DFT results

At the r2SCAN level, the (01-12) surface of ScAlCO (R-3m) shows an E_vac − E_VBM of 3.59 eV.

According to PBE hop and exchange barriers with kinetic Monte Carlo, Cu on Cu(100) at +2% strain, at 365 K and 0.02 ML/s has a fraction exchanged into the seed of 0.0 %.

At the r2SCAN level, CuLaS2 (P2_1/c) shows an E_form of -1.70 eV per atom.

At the r2SCAN level, Cs2CaHf11N16 (P-3m1) (no spin) shows an E_form of -1.72 eV per atom.